Calculated properties

Cl occupying Si sites at the (211) twin boundary of C11b WSi$_2$, substituting for Si 2.0 Å from the boundary plane, one solute atom per 0.85 nm² | r2SCAN meta-GGA (remark: not checked against measurements) | energy of the segregated solute minus that of the solute on a substitutional site in bulk WSi$_2$: -0.11 eV